Computed values

orthorhombic Sr2Pd3Sb3 (strontium palladium antimonide) in Immm, no. 71 | r2SCAN+rVV10 | λ_dip (reflectance) 550 nm | reflectance at the dip 39 %